Computed values

Calculations on anti-K2NiF4-type Ca4P2O(001)/cubic PbS(100) with r²SCAN+rVV10 yield a work of separation of 0.841 J/m², a minimum interfacial distance of 2.71 Å and an interface dipole barrier of -0.858 eV.